Calculated properties

[DFT (PBEsol)] monoclinic O2Zr (space group P21/c), (001) facet, 5.2 Å film: electron affinity = 3.16 eV; vs lab value: O2Zr (phase not stated): electron affinity = 2.5 eV
[DFT (PBEsol)] orthorhombic NaO4Cl (space group Cmcm), (001) surface, 7.1 Å film: electron affinity = 2.06 eV